Calculated properties

MACE-MPA-0 (machine-learned potential) predicts that SnSb2S2Te2 (R3m, rhombohedral) (remark: doubtful: it includes the strain energy of another functional's geometry) has a ΔHf of -0.21 eV/atom.